| formula | space group | case | method | V/N [Å³/atom] |
|---|---|---|---|---|
| KLaTi2O6 | Amm2 | started as Cm | MACE-MPA-0 (machine-learned potential) | 12.3 |